vacuum-separated Hf0.5Zr0.5O2 (110) slab containing 6 cation planes and constructed from the tetragonal structure (space group P42/nmc), indexed on a 3.6 × 3.6 × 5.2 Å cell, Hf and Zr in alternate planes, in-plane lattice relaxed, with areas as cut, bare / r²SCAN+rVV10 (remark: not checked against measurements) / avg. bond length (cation layer no. 1 from the surface, top/bottom avg.): 2.064 Å / avg. bond length (cation layer no. 2 from the surface, top/bottom avg.): 2.141 Å / avg. bond length (cation layer no. 3 from the surface, top/bottom avg.): 2.152 Å
NiAl [Pm-3m], step along [011] on the Al-ended (100) surface, unreconstructed, one layer high, from the vicinal (6 -1 1) surface with terraces 12.2 Å wide, lowest-energy edge termination in PBEsol at midway chemical potentials, whose least coordinated atom is Al with 7 neighbours, with 1 fewer Al atom per period than the crystal and its terraces would have / RPBE on rescaled PBEsol geometries (remark: such dipoles came out smaller than the few measured ones) / electric dipole moment of one repeat length of step (positive for work function change ΔΦ < 0): -0.185 D
α-PbO2-type TiO2 with 2 Mg for Ti and 2 O vacancies in 8 formula units, lowest arrangement found, stress-free / HSE06 on r²SCAN+rVV10 geometries (remark: the same calculation in r2SCAN+rVV10 missed its lab check; the rutile cell is probably only metastable; the α-PbO2-type cell is probably only metastable; the α-PbO2-type cell is partly reconstructed; these methods wrongly put other TiO2 phases below rutile; the α-PbO2-type cell's phonons weren't tested) / ΔE_tot w.r.t. the rutile-type phase: -44.6 meV per formula unit
solid Zn2(S2CNEt2)2(Et)2, molecular crystal, space group P21/c, 2 formula units per primitive cell / rev-vdW-DF2 (remark: this method missed its lab check on differences between like compounds; melting and decomposition are ignored; this method overstates metal-organics' vapor pressures, on average over tenfold; this functional's sublimation energies depend on the pseudopotentials) / base-10 logarithm of the vapor pressure in Pa at 25 °C: -3.7 / base-10 logarithm of the vapor pressure in Pa at 100 °C: 0.6 / base-10 logarithm of the vapor pressure in Pa at 150 °C: 2.5 / base-10 logarithm of the vapor pressure in Pa at 200 °C: 4.1 / sublimation point at 1 Torr: 412 K